compound	space group	case	theory	remark	energy relative to the P-4m2 order [meV/atom]
Cs2BaCdAs2	#49	-	SevenNet-0 (machine-learned potential)	-	-12.12
ordered Hg0.5Cd0.5Se0.5Te0.5	#115	ordered Pmm2 structure with 33% unlike-atom pairs	DFT (LDA)	doubtful: it includes the strain energy of another functional's geometry	-0.047
CuInSe2	#46	C2 ordered phase	hybrid DFT (HSE06)	doubtful: it includes the strain energy of another functional's geometry	32.31
ordered HgS0.25Se0.5Te0.25	#25	-	revPBE0	doubtful: it includes the strain energy of another functional's geometry	1.638